Simulation summary

[DFT-r2SCAN] RbNp3O9 in Pm: electron effective mass = 1.90 electron masses
[r2SCAN+rVV10] SnCs3Ge2Cl9 in P-3m1: mean Bader charge (Cs) = 0.89 e, mean Bader charge (Sn) = 1.35 e, mean Bader charge (Ge) = 1.17 e, mean Bader charge (Cl) = -0.71 e
[DFT-r2SCAN] titanium tungsten boride (Ti3W3B4) in Amm2: interband ε2 (0.5 eV) = 51, interband ε2 (0.75 eV) = 27, interband ε2 (1 eV) = 27, interband ε2 (1.25 eV) = 31, interband ε2 (1.5 eV) = 27, interband ε2 (2 eV) = 25
[DFT-r2SCAN] intermetallic MgHf2Zn2 in P4/mbm: resistivity times mean free path along worst axis = 18.9 ×10⁻¹⁶ Ω m²
[DFT-r2SCAN] intermetallic WNi2Zn in P4/mmm: elastic constant (C11) = 381 GPa, elastic constant (C12) = 112 GPa, elastic constant (C13) = 175 GPa, elastic constant (C33) = 261 GPa, elastic constant (C44) = 145 GPa, elastic constant (C66) = 59.0 GPa
[r2SCAN+U] bismuth cobalt palladium oxide (BiCoPdO6) in P-31c: calculated band gap with spin-orbit coupling = 0.00 eV
[DFT-r2SCAN] intermetallic La2ZnGa in Fm-3m: permittivity at 633 nm (ε1) = -3.4, permittivity at 633 nm (ε2) = 24
[r2SCAN+rVV10] barium silver telluride (Ba3Ag2Te4) in C2/m: electron mass (along b) = 0.27 m_e, electron mass (at 5° from a) = 0.82 m_e, electron mass (at 5° from the normal to the ab plane) = 1.8 m_e
[DFT-r2SCAN] WRhIr in P21/m: states at the Fermi level = 0.60 per eV per atom
[DFT-r2SCAN] intermetallic Ba5Ag3 in P4/ncc: magnetic moment = 0.01 μB per atom
[r2SCAN+rVV10] CrZr3S8 in R-3m: field gradient Vzz (Cr) = -2.55 ×10²¹ V/m², field gradient's asymmetry (Cr) = 0.01, quadrupole coupling size (Cr) = 9.27 MHz, highest NQR line (Cr) = 4.63 MHz, field gradient Vzz (Zr) = 1.55 ×10²¹ V/m², field gradient's asymmetry (Zr) = 0.08
[r2SCAN shifted to the HSE06 gap] sodium neptunium oxide (NaNpO4) in Cmmm: onset of direct absorption at 1 per μm = 2.90 eV, calculated onset above band gap = 0.11 eV, onset of direct absorption at 10 per μm = 3.21 eV, direct absorption at 589 nm = 0.00 per μm, efficiency of an ideal solar cell 0.5 μm thick by direct absorption = 5.7 %